compound & symmetry & case & functional & remark & result \\
\hline
niobium oxide arsenate & P4/n & $\mathrm{Hf_{Nb}}$ defect, 1 in 4 & TASK & - & net spin magnetisation per cell 0.998 Bohr magnetons; largest on-site spin moment 0.604 Bohr magnetons \\
Ge$_{2}$Se$_{3}$ & R-3m & - & DFT (PBEsol) & - & density of states within about 0.4 eV of the Fermi energy 0.452 states/eV per atom \\
MgCu2SiSSe3 & Cm & Cl substituting for S, 1 in 4 & optB88-vdW & - & net spin magnetisation per cell 1 Bohr magnetons; largest on-site spin moment 0.413 Bohr magnetons \\
YFeC & P4$_{2}$/mmc & $\mathrm{Sr_{Y}}$ defect, 1 in 8 & BLYP & doubtful & net spin magnetisation per cell 8.895 Bohr magnetons \\
Cd2HgTe3 & Pmn21 & (100) surface, 4.6 Å film & DFT (PBEsol) & - & valence band maximum below the vacuum level 5.24 eV \\
MgSnPAs & Cc & - & optPBE-vdW & - & hole eff. mass (directional harmonic avg.) 0.207 m_e \\
Mg$_{2}$PdAu$_{6}$ & C2/m & (010) slab, 3.9 Å film & DFT (PBEsol) & - & surface energy per unit area 1.31 J/m^2 \\
Ge2O8SnTi & #71 & - & SCAN & doubtful: it includes the strain energy of another functional's geometry & energy of mixing ΔE$_{mix}$ (reference states: SnGeO$_{4}$ and TiGeO$_{4}$, both in space group Cmmm) 17.07 meV atom⁻¹ \\